First-principles data

Hf$_2$Ir$_3$Ru$_3$Sc$_3$Zr (Imm2, orthorhombic), -1.5% biaxial strain in the (010) plane by r2SCAN meta-GGA => volume 16.5 A^3/atom
C$_8$H$_4$N$_2$Se$_2$ (P2$_1$/c, monoclinic), on the lattice of C8H4N2S2 by evGW0@PBEsol => theoretical VBM–CBM gap 4.76 eV
C$_6$Sr (Pm$\bar{3}$m, cubic), on the lattice of SrB6 by r2SCAN meta-GGA => density of states N(E) averaged over approximately E$_F$ ± 0.2 eV 0.378 states/eV per atom
BaCa$_3$Se$_4$ (Cmmm, orthorhombic), on the lattice of BaCa3S4 by MACE-MPA-0 (machine-learned potential) => polycrystalline shear modulus in the Voigt-Reuss-Hill approximation 35.90 GPa, VRH Young's modulus 92.41 GPa, Poisson's ratio (Hill) 0.287, v$_L$ (polycrystal) 5.129 km/s, v$_t$ (polycrystal) 2.803 km/s, elastic Debye temperature θ$_D$ 313.9 K
Cl$_6$FeTl (R$\bar{3}$, rhombohedral) by GGA-PBEsol (remark: doubtful: the gap is so narrow that the bands may be inverted) => electron effective mass 1.55 m_e
cubic BaTiO3 (Pm-3m) by TM => heat of formation -3.28 eV per atom; vs expt.: BaTiO3 (P4mm): formation enthalpy = -1659.8 kJ/mol (298 K)
AcCsSe$_2$ (P6$_3$/mmc, hexagonal), on the lattice of CsAcTe2 by HSE06 hybrid DFT => elastic stiffness coefficient c$_{33}$ 24.62 GPa, elastic stiffness coefficient c$_{44}$ 4.14 GPa, Poisson's ratio (Hill) 0.195, v$_L$ (polycrystal) 2.265 km/s, v$_t$ (polycrystal) 1.394 km/s, elastic Debye temperature θ$_D$ 127.5 K
C$_6$H$_{18}$Cr$_2$N$_{12}$ (R$\bar{3}$, rhombohedral), -0.8% uniaxial strain along [1-100] by r2SCAN+rVV10 => volume 10.0 A^3/atom
In$_4$P$_4$SeZn (R3m, rhombohedral), +2.4% biaxial strain in the (0001) plane by GGA-PBEsol => theoretical minimum direct band gap 0.393 eV
In$_6$SiSr$_2$ (P$\bar{3}$m1, trigonal) by GGA-PBEsol => elastic stiffness coefficient c$_{33}$ 69.76 GPa, elastic stiffness coefficient c$_{44}$ 20.59 GPa, Poisson's ratio (Hill) 0.297, v$_L$ (polycrystal) 3.375 km/s, v$_t$ (polycrystal) 1.812 km/s, elastic Debye temperature θ$_D$ 202.7 K
C$_{20}$H$_8$I$_2$Mn$_2$O$_8$S$_2$ (P$\bar{1}$, triclinic) by LDA+U => electron effective mass 2.67 m_e
Bi$_2$CdSn (Fm$\bar{3}$m, cubic) by GGA-PBEsol (remark: without LO-TO splitting) => highest phonon wavenumber at q = 0 (without LO–TO splitting) 85 cm^-1
trigonal CoZnKH6 (P312), under an applied pressure of 10 GPa by HSE06 hybrid DFT => theoretical minimum direct band gap 3.366 eV
PbTiAs2O8 (P-3) by GGA-PBEsol => strong-absorption edge at α = 10 × 10⁴ cm⁻¹ 3.072 eV, spectral reflectance at 589 nm 17.25 %, optical constant n at 589 nm 2.421, extinction coefficient κ (λ = 589 nm) 0.000, optical constant n at 193 nm 1.829, extinction coefficient κ (λ = 193 nm) 1.577
Mg3NbIr4 (P4/mmm) by mBEEF => density of states N(E) averaged over approximately E$_F$ ± 0.4 eV 0.262 states/eV per atom
B$_3$InN$_2$P$_2$ (Pmm2, orthorhombic), +1.5% biaxial strain in the (010) plane by r2SCAN+rVV10 => volume 14.5 A^3/atom
Al$_7$Co$_2$Ni$_3$Pt$_2$ (P4/mmm, tetragonal), on the lattice of Ir2Pt2Ni3Al7 by r2SCAN meta-GGA => bulk modulus B$_0$ 151 GPa
IrO$_4$Ta (P2/c, monoclinic) by AM05 => electron effective mass 0.62 m_e
MgHF (Pmn21) by vdW-DF-C09 => theoretical VBM–CBM gap 4.67 eV
CoCu$_3$Pt$_2$ (Pmmm, orthorhombic) by r2SCAN meta-GGA => density of states N(E) averaged over approximately E$_F$ ± 0.2 eV 0.488 states/eV per atom, spin polarisation of the electronic states near the Fermi level -35.45 %, polycrystalline shear modulus in the Voigt-Reuss-Hill approximation 69.41 GPa, VRH Young's modulus 186.2 GPa, highest spin moment of any atom 2.191 Bohr magnetons, Poisson's ratio (Hill) 0.342
IrRu$_5$W$_2$ (Amm2, orthorhombic) by MACE-MPA-0 (machine-learned potential) => frequency of the lowest Γ-point optical mode (negative values denote imaginary frequencies) 97.81 cm^-1
F$_6$Na$_2$W (Immm, orthorhombic) by r2SCAN+SOC => density of states N(E) averaged over approximately E$_F$ ± 0.2 eV 0.924 states/eV per atom
AlCu$_6$Ti (Pmm2, orthorhombic) by GGA-PBEsol => volume 12.2 A^3/atom
Fe$_7$Mo$_6$ μ phase by DFT-LDA (remark: doubtful: it includes the strain energy of another functional's geometry) => heat of formation -0.13 eV per atom